First-principles data

ordered Hf<sub>0.5</sub>Ti<sub>0.5</sub>GeO<sub>4</sub> (I-4, tetragonal) by DFT (PBEsol) -> energy of formation -2.49 eV/atom